Calculated properties

FePd3Ni12 in #123; EAM (force field) (remark: without LO-TO splitting); top zone-centre optical mode 294 cm-1
Ni4AgCu in Amm2; HSE06 hybrid DFT; theoretical bandgap energy 0.00 eV